First-principles data

Calculations on one Re atom on free-standing graphene with a trivacancy with HSE06+rVV10 on r2SCAN+rVV10 geometries (remark: not checked against measurements; leaving the opening costs more) yield a barrier to pass through the sheet from where it lands of 0.12 eV. Calculations on monoclinic Hf$_{0.5}$Zr$_{0.5}$O$_{2}$, space group P21/c, with Al on 6.25% and Ta on 6.25% of cation sites (stress-free, one quasi-random Hf14Zr14Al2Ta2O64 cell) with HSE06 on r2SCAN+rVV10 geometries (remark: not checked against measurements) yield an energy relative to the polar Pca21 phase of -66.3 meV per formula unit. Calculations on an isolated pair of neutral S and Ru atoms (lowest electronic state found, classical scattering by the repulsive part of the potential, by centre-of-mass energy) with scalar-relativistic Hartree-Fock (remark: not checked against measurements) yield a momentum-transfer cross section (at 100 eV) of 3.73 Å², a momentum-transfer cross section (at 300 eV) of 2.34 Å², a momentum-transfer cross section (at 1000 eV) of 1.21 Å² and a momentum-transfer cross section (at 3000 eV) of 0.582 Å². Calculations on an O atom (bonded to 1 In and 3 Zn; 3.52 Å from the defect) at interstitial H (charge -1; as a hydroxyl; nearest metals Zn at 2.5 Å, Zn at 2.5 Å, Zn at 2.7 Å, In at 2.9 Å and Zn at 3.1 Å) in In-Zn-O in the amorphous phase (In:Zn at. ratio 1:2) with LAK on r2SCAN geometries (remark: such values missed their lab check; a learned potential made the glass; it may ionize in a larger cell; metals trap two of the electrons, and in HSE06 such forms are almost never as stable as charge +1; includes a lasting rearrangement of the glass) yield a quadrupole coupling C_Q of ¹⁷O of -1.18 MHz. With DFT-r2SCAN, we obtain for a free-standing 1.83 nm thick (100) film of niobium in Im$\bar{3}$m, #229 (11 atomic layers) a relaxed interlayer spacing (layers 1 and 2 from the top) of 1.442 Å, a relaxed interlayer spacing (layers 2 and 3 from the top) of 1.655 Å and a relaxed interlayer spacing (layers 3 and 4 from the top) of 1.716 Å. With DFT-r2SCAN, we obtain for an O atom (neighbours Ga at 1.82 Å (which has 4 O), Zn at 1.89 Å (3 O), In at 2.23 Å (6 O); 2.67 Å from the defect) at an O vacancy (charge 0; the missing O was bonded to 1 Ga and 2 Zn; nearest metals Zn at 1.5 Å, Ga at 1.7 Å, Zn at 1.9 Å, Zn at 3.2 Å and Zn at 3.5 Å) in amorphous InGaZnO$_{4}$ quenched at 3 K/ps (remark: such values missed their lab check; a learned potential made the glass) a quadrupole coupling C_Q of ¹⁷O of 5.06 MHz and a field-gradient asymmetry η of 0.54. With r2SCAN+rVV10, we obtain for RuCp2 adsorbed on bare β-Mo2N(001) (coverage 0.69 per nm², intact) (remark: this method missed its lab check; partly dissociated, with a bond stretched by over 18%; the surface is metastable, as it has a lower form; a bond of the surface opens) an adsorption energy (negative if bound) of -2.29 eV. Calculations on a Si atom (bonded to 4 O at 1.61 to 1.63 Å; 1.7 Å into the amorphous SiO2 from the interface) in a stack of SiO2 on Si3N4 with PBEsol ΔSCF on HSE06 geometries (remark: atoms' shifts narrowly missed their lab check; one small model of the interface; the frozen core made Si's shifts 12% too large in test molecules; includes this model's interface dipole) yield a core-level Si 2p binding-energy shift (relative to the mean line inside the amorphous Si3N4) of 1.39 eV, an initial-state part of the Si 2p shift (relative to the mean line inside the amorphous Si3N4) of 0.55 eV and a final-state (screening) part of the Si 2p shift (relative to the mean line inside the amorphous Si3N4) of 0.84 eV. Calculations on the band of the O-H stretch of hydrogen-bonded OH bonded to Si (2 modes per cell) at the reacting site before the step Hf-O-H* + HfCl4 → Hf-O-HfCl3* + HCl (earlier: HfCl4 binds at O-H and loses Cl as HCl, then H2O replaces the grafted group's Cl with OH, releasing HCl (three times)) on alpha-cristobalite SiO$_{2}$ (101) surface carrying 4.9 × 10¹⁴ single silanols/cm² (1.6 nm² cell) with DFT-PBEsol (remark: not checked against measurements; rough, from few k-points) yield an infrared intensity (per cell, summed over both in-plane directions) of 3500 km/mol. Calculations on the etch step H(g) → H (on its neighbour Si), with the surface's Si-Si parted (the first reaction of H• near the Si-Si back bond of (*Si)2(*SiCl)SiCl) on Si(100)-(2×1), with one Cl on each dimer atom (1.18 nm² cell) with transition-state theory on r2SCAN+rVV10 (remark: this method missed its lab check on barriers; a lower path may exist; another bond may react more easily; semilocal DFT tends to lower or remove radicals' barriers; the saddle may be that of another motion) yield a log10 of the rate of crossing the barrier in s⁻¹ (from the gas at 1 Torr, per free site, 25 °C) of 5.7, a log10 of the rate of crossing the barrier in s⁻¹ (from the gas at 1 Torr, per free site, 250 °C) of 5.5 and a log10 of the rate of crossing the barrier in s⁻¹ (from the gas at 1 Torr, per free site, 600 °C) of 5.5. With detailed balance with unit sticking on optB88-vdW//rev-vdW-DF2, we obtain for CH$_{3}$CHCHC(CH$_{3}$)O adsorbed on the Al/Sc termination of Al$_{3}$Sc(111) (remark: the same calculation in rev-vdW-DF2 missed its lab check on binding energies) a log10 of the desorption rate constant in s⁻¹ (200 °C) of -5.1, a log10 of the desorption rate constant in s⁻¹ (300 °C) of -0.9 and a log10 of the desorption rate constant in s⁻¹ (400 °C) of 2.0. With ωB97M-V//ωB97X-D3(BJ), we obtain for the gas-phase dissociative ionization e⁻ + MoCpBr2 → MoBr2 + Cp⁺ + 2 e⁻ (remark: not checked against measurements) a thermochemical threshold energy at 0 K of 12.16 eV. With rev-vdW-DF2, we obtain for the reaction Ru(CH2CHCH2)(cod)* → Ru(cod)* + CH2CHCH2* on Ru(0001) (cod: 1,5-cyclooctadiene) (remark: this method missed its lab check; the saddle has no imaginary mode on a rigid slab) an activation barrier from the adsorbed reactant of 0.23 eV. With r2SCAN+rVV10, we obtain for a 3-layer stack of WSi2N4 in AbBcBbA BcCaCcB CaAbAaC stacking (sites lettered from the bottom, anions in capitals) (remark: not checked against measurements) a share of the conduction band minimum on layer 2 from the bottom of 0.00 % and a share of the conduction band minimum on layer 3 from the bottom of 100 %. With ωB97M-V//ωB97X-D3(BJ), we obtain for the gas-phase ion-pair formation e⁻ + Mn(MeCp)(CO)3 → Mn(MeCp)(CO)2⁻ + CO⁺ + e⁻ (remark: not checked against measurements; the double hybrid and the other functionals disagree) a thermochemical threshold energy at 0 K of 14.87 eV. Calculations on polar orthorhombic ZrO$_{2}$ (space group 29) with a cation-site Ti fraction of 25% (stress-free, one quasi-random Zr24Ti8O64 cell) with DFT-r2SCAN (remark: not checked against measurements; the polar phase is strongly distorted; the cell is held, and may deform if free) yield a mean optical permittivity of 5.26. Calculations on a C atom (bonded to H and 2 C; one of 3 alike) of intact adsorbed pyridine on bare (111)-oriented copper surface (coverage 1.14 per nm²) with r2SCAN on r2SCAN+rVV10 geometries yield a Bader charge of C (ground state) of 0.09 e and a range of the initial-state C 1s shifts over the like atoms (highest less lowest) of 0.29 eV. Calculations on an isolated neutral He–Pt atom pair (lowest electronic state found, relative to the separate atoms) with scalar-relativistic r2SCAN (remark: not checked against measurements) yield an interaction energy (0.35 Å apart) of 701.9 eV, an interaction energy (0.4 Å apart) of 493.8 eV, an interaction energy (0.45 Å apart) of 353.4 eV and an interaction energy (0.5 Å apart) of 256.6 eV. With RPBE, we obtain for Pd lattice diffusion in face-centred cubic Au (remark: the same calculation in r2SCAN missed its lab check) a migration barrier of the pair of substitutional Pd and a vacancy on Au sites of 0.88 eV. Calculations on ZrNi$_{2}$ in Fd$\bar{3}$m, #227 (r2SCAN structure) with LAK + Boltzmann transport with a constant mean free path (remark: not checked against measurements; the lattice has imaginary phonons at 295 K in one or more functionals) yield a transverse orbital magnetoresistance Δρ/ρ (averaged over three axes, with field times mean free path at 100 T nm) of 1.5 %, a transverse orbital magnetoresistance Δρ/ρ (averaged over three axes, with field times mean free path at 1000 T nm) of 48 %, a longitudinal orbital magnetoresistance Δρ/ρ (averaged over three axes, with field times mean free path at 100 T nm) of 1.0 % and a longitudinal orbital magnetoresistance Δρ/ρ (averaged over three axes, with field times mean free path at 1000 T nm) of 19 %. Calculations on a Zn interstitial in cubic diamond (carbon) (charge +2, no free-carrier scattering) with PBEsol (partly with r2SCAN force constants) + T-matrix and Boltzmann transport (remark: the same calculation in r2SCAN missed its lab check on dopants that give free carriers; may not be converged in the phonon mesh; rough, as it's largely extrapolated to long waves; from a small supercell, whose images affect the defect strongly) yield a lattice thermal conductivity at 300 K (1e21 defects/cm³) of 63.2 W/(m K). Calculations on the reaction Hf* + F* + SiBr4(g) → HfBr* + SiFBr3(g) at a top Hf atom (originally bonded to already come out onto the surface, 6.3 Å from its site, and has 6 F) on fluorinated ($\bar{1}$11) surface of monoclinic HfO$_{2}$ with 18.3 F atoms per nm² (in a rebuilt form of the surface, 1.31 nm² cell) with RPBE//r2SCAN+rVV10 (remark: not checked against measurements; the surface has many rebuilt forms, and lower ones may exist; the surface is metastable, as it has a lower form) yield a reaction energy of the ligand's uptake of -0.49 eV. With PBEsol + Boltzmann transport, we obtain for RuAl(110) (CsCl structure type) with a single H atom adsorbed per surface supercell (101 Å² surface cell) (remark: the same calculation in r2SCAN missed its lab check on pure metals) a diffuseness 1 - p of electron scattering (share of drift momentum lost, 0 if specular) of 0.469, an added resistivity times thickness per surface of a thick film (averaged over current directions) of 5.10 μΩ cm nm, an added resistivity times thickness per surface of a thick film (current along [001]) of 0.79 μΩ cm nm, an added resistivity times thickness per surface of a thick film (current along [1-10]) of 9.42 μΩ cm nm, a diffuse-scattering cross-section per defect of 5.0 Å² and a rise in resistivity times thickness over the clean surface's, scaled to one defect per nm² of 0.54 μΩ cm nm. Calculations on an O vacancy holding one H in amorphous In-Ga oxide (In:Ga = 3:1) (mean over sites) with HISS (remark: a learned potential made the glass; not checked against measurements; leaves out levels buried in the valence band, so may be too shallow; some of its traps are shallow in r2SCAN, and may ionise in a larger cell) yield a filled Kohn-Sham defect level relative to the conduction band minimum (charge -1) of -1.01 eV.